formula, space group, case, theory, remark, spin polarization around the Fermi energy [%], total spin magnetic moment of the cell [μB], highest spin moment of any atom [μB]
Fe2SnBiO6, "R3, #146", "neutral Bi on the Sn site (Bi_Sn), 40-atom cell", r2SCAN, not the ground state, -99.98, 37, 3.932